Computed values

the (100) NbSiAs surface (space group P4/nmm, tetragonal) (film 10.4 angstroms in thickness) was studied in DFT-PBEsol, where its electron work function equals 4.51 eV.